Hf3Pt2Sc, (110) film, ≈8-Å-thick layer, indices in the ordered crystal's lattice basis
functional: r²SCAN
density of states within about 0.2 eV of the Fermi level: 0.793 states/eV per atom

TlIn4I5 (Immm), (100) surface, 4.8 Å film
functional: HSE03
ionization potential: 5.58 eV